According to HSE, Sr2Pm4H2O7 (C2/m, no. 12) (remark: 4f levels left out) has a calculated least direct gap of 4.41 eV.

According to HSE, Li2SiTeO6 (R3, no. 146) has a calculated least direct gap of 4.49 eV.

At the HSE level, Rb2C2 (P-62m, no. 189) shows a calculated least direct gap of 4.65 eV.

According to HSE, AlPS4 (P222, no. 16) has a calculated least direct gap of 3.98 eV.